Simulation summary

Li-Al co-doped wurtzite ZnO with 8.33% Li and 8.33% Al on the cation sites (σ = 0, single SQS configuration, Zn40Li4Al4O48) was studied in r2SCAN+rVV10, where its ECN(Zn) equals 3.9, its average bond length of Zn equals 1.960 Å, its ECN(Li) equals 4.0, its average bond length of Li equals 1.951 Å, its ECN(Al) equals 4.0 and its average bond length of Al equals 1.790 Å.

the gas-phase reaction Ga(OtBu)3 + H2S → Ga(OtBu)2(SH) + tBuOH was studied in CCSD(T)//PBE0-D3(BJ) (remark: not checked against measurements), where its molar enthalpy of reaction, Δ_rH_m, at 298 K equals -21.1 kJ mol⁻¹.

Within r²SCAN, an O atom (bonded to 4 In; 2.64 Å from the defect) at interstitial H (charge -1; as H on metal; nearest metals In at 1.9 Å, In at 2.0 Å, In at 2.7 Å, In at 2.9 Å and In at 3.4 Å) in non-crystalline In-Zn oxide of metal composition In:Zn = 5:1 (remark: not checked against measurements; a learned potential made the glass; usually not the lowest form at this charge; includes a lasting rearrangement of the glass; without the cell's charged background, about 0.2 eV higher per unit of positive charge; with the core hole its sign may differ) is found to have an initial-state oxygen 1s core-electron binding energy minus its mean value in the film without defects of -0.14 eV and an initial-state oxygen 1s core-electron binding energy minus that of the same atom without the defect of -0.20 eV.

An O atom (bonded to 2 Ga and 1 Zn; 3.41 Å from the defect) at an O vacancy holding one H (charge +1; as H on metal; the missing O was bonded to 2 Ga and 2 Zn; nearest metals Zn at 1.6 Å, Zn at 1.9 Å, Ga at 3.1 Å, Zn at 3.1 Å and Ga at 3.2 Å) in non-crystalline Ga-Zn oxide of metal composition Ga:Zn = 1:1 was studied in r²SCAN (remark: not checked against measurements; a learned potential made the glass; includes a lasting rearrangement of the glass; without the cell's charged background, about 0.2 eV higher per unit of positive charge; with the core hole its sign may differ), where its initial-state oxygen 1s core-electron binding energy minus its mean value in the film without defects equals 0.01 eV and its initial-state oxygen 1s core-electron binding energy minus that of the same atom without the defect equals -0.04 eV.

Within r²SCAN, interstitial Mg in InGaZnO4 (P2/m) (with its cations ordered, in the lowest form on its migration path) (remark: not checked against measurements) is found to have an algebraically smallest eigenvalue of Pij, the elastic dipole tensor, in the +2 charge state with EF at the valence-band edge (positive if the crystal expands) of 8.7 eV, a median eigenvalue of Pij for q = +2 and EF = Ev (positive = lattice expansion) of 15.4 eV and a largest principal elastic dipole component, q = +2, Fermi level referenced to and set at the VBM (positive sign for lattice dilation) of 33.4 eV.

Within harmonic transition-state theory on rev-vdW-DF2, the reaction cyclo[C(CH2CH3)(SiH)CHCHCHCH]* → cyclo[C(CH2CH3)(Si)CHCHCHCH]* + H* on Ni/Si-terminated NiSi(010) (axes b < a < c) (remark: this method missed its lab check on barriers) is found to have a log₁₀ of the forward rate constant kf (s⁻¹) at 200 °C of 9.6, a log₁₀ of the forward rate constant kf (s⁻¹) at 300 °C of 10.2, a log₁₀ of the forward rate constant kf (s⁻¹) at 400 °C of 10.7 and a log₁₀(k_−1/s⁻¹), reverse step, per site with θ = 1 for each reacting adsorbate, T = 300 °C of 9.4.

An aluminum self-interstitial in tetragonal tantalum trialuminide (#139) (near-⟨001⟩ Al-Al split interstitial on the Al site, D022 phase) was studied in RPBE + dilute-defect thermodynamics (remark: not checked against measurements), where its effective defect formation energy E_f,eff from the local Arrhenius slope of concentration at 300 °C, stoichiometric compound equals 3.93 eV, its effective formation energy at 300 °C with 0.2 at.% excess Al equals 3.54 eV and its effective formation energy at 300 °C with 0.2 at.% excess Ta equals 4.22 eV.

gaseous HfCl3(NCO) was studied in PBE0-D3(BJ), where its Hf-Cl bond length (central atom to ligand) equals 2.308 Å, its Hf-N bond length (central atom to ligand) equals 1.988 Å, its q(Hf) of the central atom, IAO equals 1.32 e and its net atomic charge of the central hafnium atom by Bader partitioning equals 2.48 e.